According to DD-PBE0 on HSE06 geometries, C on O's site next to P on Si's site in α-quartz SiO2 [P3221] (charge 0, spin 1/2, about C1 symmetry, nucleus: O with 2 Si at 1.61 to 1.63 Å, 2.81 Å from the atom with the most spin) has an isotropic hyperfine interaction with the oxygen-17 nucleus of -5.42 MHz, an electron–nuclear dipolar coupling constant T for ¹⁷O (A∥ = A_iso + 2T) of -3.94 MHz, a ¹⁷O nuclear quadrupole coupling e²Qq/h of -5.30 MHz and a Voronoi atomic spin population ρ of 0.022 electrons.

At the DD-PBE0 on HSE06 geometries level, P on Hf's site in monoclinic HfO2 [P21/c] (charge 0, spin 1/2, about C1 symmetry, nucleus: O with 1 P at 1.59 Å and 2 Hf at 2.19 to 2.22 Å, 1.59 Å from the atom with the most spin) (remark: this charge is never the stable one) shows an isotropic hyperfine interaction with the oxygen-17 nucleus of -22.2 MHz, an electron–nuclear dipolar coupling constant T for ¹⁷O (A∥ = A_iso + 2T) of -14.0 MHz, a ¹⁷O nuclear quadrupole coupling e²Qq/h of -5.28 MHz and a Voronoi atomic spin population ρ of 0.075 electrons.